Si0.5Ge0.5(100)-(2×1), with one Cl on each dimer atom, surface Ge atom (bonded to 3 Si, and to C of the adsorbate; 1.9 Å below the adsorbate-free surface's top heavy atom) beside reacted GaEt3 (split into C4H10ClGa (with Cl from the slab, on Cl) and C2H5 (on Ge)), coverage 0.82 per nm² / r2SCAN ΔSCF on r2SCAN+rVV10 geometries (remark: its lab check passed, but had no case like this; one random arrangement of the alloy; a 3p hole stands in for the 3d one; other products may be lower) / Ge 3d5/2 BE (vs. E_vac of the adsorbate-free surface, one-point calibration to experiment) 35.00 eV / Ge 3d5/2 binding energy shift relative to the substrate peak 0.02 eV / Ge 3d5/2 initial-state shift vs. the substrate line -0.16 eV / screening component of the substrate-referenced germanium 3d5/2 binding-energy shift 0.18 eV